Calculations on orthorhombic SnZn2O4 (Pbam, No. 55) with r²SCAN+rVV10 yield a volume of 11 Å³/atom.
With v2-sregTM, we obtain for cubic LiCsSO4 (F-43m, No. 216) a theoretical Eg^dir of 5.295 eV.
With PBEsol, we obtain for hexagonal NbTa2N3 (P63/mmc, No. 194) a near-Fermi-level density of states (DOS, window half-width ≈ 0.4 eV) of 0.268 states/eV per atom, a shear modulus (VRH average) of 213.4 GPa, an E_VRH of 530.8 GPa, a single-crystal elastic constant C11 of 541.4 GPa, a single-crystal elastic constant C12 of 276.0 GPa and a single-crystal elastic constant C13 of 163.7 GPa.
With HSE06, we obtain for monoclinic GaZn2Y3 (C2/m, No. 12) a near-Fermi-level density of states (DOS, window half-width ≈ 0.4 eV) of 0.560 states/eV per atom.
Calculations on tetragonal RhRuSrP2 (I-4m2, No. 119) with r2SCAN yield a phonon-limited in-plane resistivity ρab at 300 K of 22.20 uOhm cm, an e-ph resistivity at 300 K (I ∥ c) of 72.71 uOhm cm, an electron-phonon coupling constant λ of 0.327 and an average distance an electron travels between collisions at 300 K of 8.049 nm.
Calculations on Al5P3As2 (R3m) (-1.2% biaxial strain in the (0001) plane) with r2SCAN yield an a-axis lattice constant of 3.879 Å, a c of 48.38 Å, a ρ of 2.983 g cm⁻³, an avg. NN distance rNN of 2.378 Å, a minimum distance from As to its nearest neighbors of 2.409 Å and a maximum distance from As to its first-shell neighbors of 2.450 Å.
Calculations on rhombohedral Zr2SiN (R-3m, No. 166) with LDA yield a lowest optical phonon frequency at Γ (imaginary shown as negative) of 140.9 cm⁻¹.
Calculations on tetragonal Rh3RuMo2Si2 (I4mm, No. 107) with PET-OMat-S (machine-learned potential) (remark: doubtful: the cell and its end members may not have kept one structure) yield a ΔE_mix vs. P4/mmm MoRu2Si and P4/mmm MoRh2Si of -18.50 meV atom⁻¹.
Calculations on rock-salt ZrN (Fm-3m, No. 225) (under biaxial strain of -0.8% in the (111) plane) with HSE06 (remark: without LO-TO splitting) yield a top zone-centre optical mode of 517 cm⁻¹.
With r2SCAN, we obtain for 27R-SiC (R3m) (+1.6% biaxial strain in the (0001) plane) an energy difference ΔE with respect to the unstrained lattice of 9.945 meV atom⁻¹ and a mean in-plane stress σ∥ (positive = tensile) of 9.338 GPa.
Calculations on rhombohedral RuPdF6 (R-3, No. 148) (under biaxial strain of -1% in the (0001) plane) with r2SCAN yield a maximum local spin moment of 1.397 Bohr magnetons, an energy difference ΔE with respect to the unstrained lattice of 0.359 meV atom⁻¹ and a mean in-plane stress σ∥ (positive = tensile) of -0.492 GPa.
With r2SCAN, we obtain for rhombohedral AlCu2Ba (R-3m, No. 166) (+0.75% axial strain in the [0001] direction) a mean transverse normal strain of -0.092 %.
With rev-vdW-DF2, we obtain for NbMoS3Se (P3m1) (-1.5% uniaxial strain along [11-20]) a volume of 19 Å³/atom.
Calculations on tetragonal Pt8Ta (I4/mmm, No. 139) (+0.8% axial strain in the [100] direction) with r²SCAN+D3(BJ)-ATM yield a volume of 15 Å³/atom.
With SCAN, we obtain for tetragonal BiIn2AgS2 (I-4m2, No. 119) a theoretical electronic band gap of 0.0 eV.
With r²SCAN+D4, we obtain for Sr2LiO2Br (R-3m) a volume of 22 Å³/atom.